DFT results

With r2SCAN, we obtain for Al1 Ba1 Br6 (space group Fm-3m) an average DOS within approximately ±0.2 eV of the Fermi level of 1.350 states/eV per atom.